First-principles data

hexagonal MoNi₂ (space group No. 194) was studied in SevenNet-0 (machine-learned potential), where its bulk elastic modulus equals 241 GPa.
cubic FeWV₂ (space group No. 225) was studied in MACE-MPA-0 (machine-learned potential), where its bulk elastic modulus equals 268 GPa.
Within PET-OMAD-S (machine-learned potential), CaAuAs (space group P4/nmm) is found to have a bulk elastic modulus of 63 GPa.
Within EAM (force field), orthorhombic Cu₅Ag₂Ni (space group No. 47) (remark: doubtful: it relaxed to a cell whose proportions differ from the given one's by over 8%) is found to have a bulk elastic modulus of 116 GPa.